DFT results

With r2SCAN, we obtain for a Si–Ta defect pair (Si_Hf–Ta_Hf) in monoclinic HfO2 [P2_1/c, No. 14] (charge state -1) (remark: such values missed their lab check) an initial-state chemical shift of the oxygen 1s binding energy for one atom 4.7 Å from the centre of the defect, referenced to the perfect lattice of -0.34 eV.

Calculations on a C–Y defect pair (C_O–Y_Zr) in monoclinic ZrO2 (net charge -1, at the O lattice position having 4 Zr atoms 2.15 to 2.27 Å away) with r2SCAN (remark: such values missed their lab check) yield an initial-state ΔEB(O 1s) w.r.t. perfect crystal (one atom at r = 3.1 Å from defect center, higher-valued of 2 site types at this r) of -0.23 eV, an oxygen 1s initial-state core-level shift (CLS) in binding energy with respect to the pristine crystal, for the one atom with the lower value among 2 inequivalent types 3.4 Å from the center of the defect of -0.29 eV, an initial-state ΔEB(O 1s) w.r.t. perfect crystal (one atom at r = 3.4 Å from defect center, higher-valued of 2 site types at this r) of -0.22 eV, an initial-state chemical shift of the oxygen 1s binding energy for one atom 3.5 Å from the centre of the defect, referenced to the perfect lattice of -0.40 eV and an initial-state chemical shift of the oxygen 1s binding energy for one atom 3.6 Å from the centre of the defect, referenced to the perfect lattice of -0.38 eV.